Computed values

We ran PBEsol on CoSeS in Pmn2₁ (ferromagnetic configuration) and found that its E_form is -0.4 eV per atom.
We ran PBEsol on Ca₂CoBiO₆ in C2/m and found that its E_form is -1.8 eV per atom.